DFT results

Formula, Space group, Case, expt., Method, Remark, Result
BaTaNbO6, R3, -, -, r²SCANh, -, magnetization M 0.0 μB/atom
CuBe3AlO5, P3m1, "temperature: 300, grain: 20", -, Boltzmann equation in r²SCAN+U, -, "r2SCAN+U BTE lattice thermal conductivity κ_lat at 300 K, averaged over x, y and z 83.87 W/(m K); κ_lat along the lowest-conductivity axis (T = 300 K, BTE, r²SCAN+U) 30.45 W/(m K); r2SCAN+U Boltzmann-transport phonon thermal conductivity anisotropy factor (highest/lowest direction) at T = 300 K 3.63; mean relative phonon linewidth at 300 K (BTE, r2SCAN+U) 0.48 %; proportion of κ_lat due to intermode phonon tunnelling at 300 K (Boltzmann transport, r²SCAN+U) 0.24 %; orientationally averaged lattice contribution to the thermal conductivity for a crystallite size of 20 nm at 300 K (DFT+U, r2SCAN functional) 22.6 W/(m K)"
AlTi₄N₅, "P3m1, no. 156", (10-14) surface, -, DFT (r2SCAN), -, surface formation energy 1.6 J/m2
TiW7, Im-3m, -, -, "r²SCAN, from the optical spectrum", -, Drude plasma frequency 5.94 eV
ScTi(BO3)2, P2/c, "temperature: 300, grain: 20", -, DFT (r2SCAN), without scattering by spins, "largest eigenvalue of κ_lat (r2SCAN, phonon BTE, T = 300 K) 13.93 W/(m K); isotopically pure average lattice thermal conductivity at 300 K (r2SCAN, BTE) 13.09 W/(m K); r2SCAN-BTE κl ∥ a at 300 K 13.36 W/(m K); lattice thermal conductivity along the b axis at 300 K (BTE, r2SCAN) 12.60 W/(m K); c-axis lattice thermal conductivity at 300 K from the Boltzmann transport equation with r2SCAN 12.50 W/(m K)"
B1 MgO, -, temperature: 300, "thermal conductivity 37.7 W/(m K) (cubic, 311 K)", DFT (r2SCAN), -, "c-axis lattice thermal conductivity at 300 K from the Boltzmann transport equation with r2SCAN 58.23 W/(m K); κL(isotopically pure)/κL(natural) − 1 (r2SCAN, 300 K) 14.2 %"
K₁₁In(PO₄)₄, "P1, no. 1", -, -, "the Bethe-Salpeter equation (on r²SCAN's bands, from G0W0's gap)", -, "calculated optical gap (first bright exciton, based on the G₀W₀ band gap) 5.49 eV"
bixbyite Ga₂O₃, -, "temperature: 300, bands: hse06, carriers: electrons, doping: 19", -, r²SCAN's bands fitted to HSE06's (with spin-orbit coupling), -, Eg of the adopted band structure in HSE06 with spin-orbit interaction 4.32 eV
SmTm₉Bi₂Pt₂Sn₇Ge₂SiO₄₂, "C2/m, no. 12", -, -, "r²SCAN, quasi-harmonic to first order", -, mean linear thermal expansion coefficient at 300 K from r2SCAN 9.1 ppm/°C; average linear thermal expansion coefficient from 300 to 1000 K calculated with r2SCAN 10.4 ppm/°C; r2SCAN-calculated mean Grüneisen constant at 300 K 2.03; isochoric temperature derivative of pressure at 300 K from r2SCAN 5.35 MPa/K
CsAlO₂, "Fd-3m, no. 227", -, -, r²SCANh, -, calculated smallest valence-to-conduction band separation at the same k-point 6.25 eV; ρ_calc 4.78 g/cm³; energy relative to the most stable decomposition products -164 meV/atom
CoGaSn, "F-43m, no. 216", -, -, DFT (r2SCAN), -, K0 121 GPa
MgCrIrS₄, "Imma, no. 74", temperature: 300, -, Boltzmann equation in r²SCAN, -, "mean phonon Γ/ω at 300 K (r2SCAN BTE) 0.45 %; relative coherence contribution to the lattice thermal conductivity at 300 K (BTE, r2SCAN) 0.72 %"